Calculated properties

1. tetragonal rutile SnO₂, iron in an interstitial position, charge +2, 4 unpaired electrons: r2SCAN radial distance R of the 2 nearest O atoms from Fe 1.90 Å, Fe–O bond-stretching stiffness for each of the 2 O atoms closest to Fe 12.7 eV/Å², d(Fe–O) for the 3rd–6th nearest O atoms 2.21 Å, Fe–O bond-stretching force constant k (3rd–6th closest O atoms) 2.1 eV/Å², radial distance R of the 2 nearest Sn atoms from Fe 2.64 Å, Fe–Sn bond-stretching stiffness for each of the 2 Sn atoms closest to Fe 6.1 eV/Å²
2. beta-Ga₂O₃ in No. 12, iron in an interstitial position, charge +3, 5 unpaired electrons: r2SCAN radial distance R of the 2 nearest O atoms from Fe 1.85 Å, Fe–O bond-stretching stiffness for each of the 2 O atoms closest to Fe 13.9 eV/Å², Fe–O distance (3rd nearest O atom) 1.95 Å, Fe–O bond-stretching force constant k (3rd closest O atom) 7.6 eV/Å², separation between iron and its 4th closest neighboring oxygen atom 2.08 Å, bond-stretching force constant k between Fe and its 4th closest O atom 2.3 eV/Å²